DFT results

GGA-PBE gives monoclinic Zn₇Cu₃ in C2 a volume of 14 Å³ per atom.
GGA-PBEsol gives Ga2Al2SbAs3 in Fmm2 a lattice constant a of 8.204 Å, a lattice constant b of 8.210 Å, a lattice constant c of 11.57 Å, a density of 4.601 g/cm³, a mean distance to the nearest neighbour of 2.484 Å and a shortest distance from Al to its first shell of neighbours of 2.458 Å.